Computed values

compound, case, method, remark, adsorbate–surface F–Hf bond length [Å], height z (z = 0 at the top heavy atom of the adsorbate-free surface) [Å]
bare monoclinic HfO2(-111), "F atom (bonded to Hf of the surface) of reacted XeF2 (split into Xe (on Hf) and 2 × F (on Hf)), coverage 0.76 per nm²", r2SCAN+rVV10, other products may be lower, 1.90, 1.5